First-principles data

| Compound | Space group | Case | Method | Remark | Result |
|---|---|---|---|---|---|
| reaction 2 Co(acac)2(g) + 9 AlH3(N(CH3)3)(g) → Co2Al9(s) + 5 N(CH3)3(g) + 4 CH3CHCH2(g) + 4 C2H4(g) + 4 HCN(g) + 8 CO(g) + 47/2 H2(g) | - | acac: acetylacetonate | ωB97M-V with measured sublimation enthalpies and rev-vdW-DF2's formation energy of the solid | this method missed its lab check | ΔrH(298 K) 15.02 eV |
| gaseous Fe(CO)3(OH2) | - | name: aquatricarbonyliron | ωB97M-V without VV10//ωB97X-D3(BJ) | not checked against measurements | average static electronic dipole polarizability 13.0 Å3 |
| bare TiN(100) | - | reaction [C5H7O2]* + Ru(tmm)(CO)3 → [C5H7O2]Ru(tmm)(CO)2* + CO (Ru(tmm)(CO)3 = tricarbonyl(trimethylenemethane)ruthenium) at a full inhibitor layer of acetylacetone (enol) (bound by Hacac → C5H7O2* + ½ H2; 3.4 per nm²), 1.78 nm² cell | r2SCAN+rVV10 | not checked against measurements; from a constrained structure, not a true saddle | transition-state energy relative to the separated reactants 4.68 eV |
| a free-standing (011) film of 4 cation layers cut from polar orthorhombic (Pca21) ZrO2 | - | polar axis c, with 1 × (F⁻ added on the positive face and O replaced by F on the negative face) per 38 Å² cell | r2SCAN+rVV10 | not checked against measurements | effective coordination number in cation layer 1, counted from the positively polarized surface 5.6; effective coordination number in cation layer 2, counted from the positively polarized surface 6.4; effective coordination number in cation layer 3, counted from the positively polarized surface 6.6; effective coordination number in cation layer 4, counted from the positively polarized surface 5.1 |
| wurtzite-structure GaN with 16.7% of its cation sites occupied by Lu | - | fully relaxed, single Ga40Lu8N48 SQS | r2SCAN | not checked against measurements | clamped static relative permittivity perpendicular to the c axis 10.13; κ33 (static, fixed strain) 11.76 |
| diamond cubic Si | - | point defect Nb_i, net magnetization 2 μB (q = +1), 1 μB (q = 0) | HSE06 | - | mass-weighted structural difference ΔQ = (Σ mi ΔR_i²)^½ between charge states +1 and 0 1.07 amu^½ Å; max. atomic displacement, +1/0 0.07 Å |
| reaction IrCp(CO)2* → Ir(CO)2* + (Cp)* on Al/Ir-terminated IrAl(110) | - | - | RPBE//rev-vdW-DF2 | DFT didn't follow the whole path | activation energy from the adsorbed reactant 0.89 eV; saddle-point energy with respect to the gaseous reactant -0.34 eV |
| CoSi | P213 | randomly placed P atoms on Si sites, 6.2 per 100 lattice sites, or 12% of the Si sites | r2SCAN on PBEsol geometries | - | approximate Co share of the projected DOS at the Fermi level 93 %; approximate Si share of the projected DOS at the Fermi level 6 %; approximate P share of the projected DOS at the Fermi level 2 % |
| clean Si(001)-2×1, with one Sb atom just under the site | - | reaction Si2H6(g) → Si2H5* + H* (dissociative adsorption) at the two atoms of one dimer (bare Si and bare Si), 2.36 nm² cell | r2SCAN+rVV10 | this method missed its lab check on barriers; its electronic state is in doubt | transition-state energy relative to the adsorbed state 0.32 eV; transition-state energy relative to the separated reactants -0.28 eV; reverse barrier 2.09 eV; overall activation energy, largest rise from any state to a later one 0.32 eV |
| gas-phase reaction ZrCl3(OEt) → ZrCl2(OEt) + Cl | - | - | PBE0-D3(BJ) | not checked against measurements | bond dissociation enthalpy, ΔH_298 483.2 kJ/mol; reaction entropy at 298 K and 1 bar 149 J/(mol K) |
| Cu(111) (clean surface) | - | (cyclopentadienyl)tris(dimethylamido)hafnium adsorbed on a full inhibitor layer of ethanol (bound by EtOH → C2H5O* + ½ H2; 4.7 per nm²), less one molecule per cell,, supercell area 1.48 nm², p_gas = 10 Pa | transition-state theory on rev-vdW-DF2//r2SCAN+rVV10 | not checked against measurements; the inhibitors move aside, over an unknown barrier; with estimated vibrations | log10 of the equilibrium site occupancy (fraction of sites) by the intact molecule at 250 °C, neglecting reactions -9.4 |
| wurtzite-structure Ga0.75Sc0.25N with 12.5% of its cation sites occupied by Lu | - | fully relaxed, single Ga30Sc12Lu6N48 SQS | r2SCAN+rVV10 | not checked against measurements | piezoelectrically stiffened longitudinal sound velocity along the c axis 6.29 km/s |
| 4H-SiC | #186 | vacant Si lattice site, polytype 4H, site Si_h, q = +2, carrier scattering excluded, direction-averaged | PBEsol (partly with r2SCAN force constants) + T-matrix and Boltzmann transport | the same calculation in r2SCAN missed its lab check on dopants that give free carriers; the defect's scattering is probably a little low; the change in the bonds probably reaches beyond the atoms calculated; rough, as it's largely extrapolated to long waves; from a small supercell, whose images affect the defect strongly; a lower structure may have been missed; this charge state may not be the stable one; sensitive to a small gap between the defect's levels | phononic thermal conductivity at 300 K with 1 × 10²¹ defects per cubic centimetre 40.5 W/(m·K) |
| gaseous TiCpMe2 | - | name: (cyclopentadienyl)dimethyltitanium | binary-encounter-Bethe (BEB) theory on Hartree-Fock orbitals with an ωB97M-V threshold | not checked against measurements; Hartree-Fock's electronic state may differ from DFT's | total electron-impact ionization cross section at 50 eV 20.3 Å²; total electron-impact ionization cross section at 70 eV 21.2 Å²; total electron-impact ionization cross section at 100 eV 20.5 Å²; total electron-impact ionization cross section at 200 eV 16.2 Å²; total electron-impact ionization cross section at 500 eV 9.44 Å²; total electron-impact ionization cross section at 1000 eV 5.72 Å² |
| the gas-phase dissociative electron attachment e⁻ + SiH2Me2 → SiHMe2 + H⁻ | - | - | B2GP-PLYP-D3(BJ)//ωB97X-D3(BJ) | not checked against measurements | thermochemical reaction threshold ΔE(0 K) 3.38 eV |
| transition state of the gas-phase protolysis CoCp2 + HI → CoCpI + CpH | - | doublet path, step 2 of 2 | ωB97X-D3(BJ) | - | r_H–C (bond formed during the reaction) 1.10 Å; H-C MBO (bond formed on reaction) 0.88 |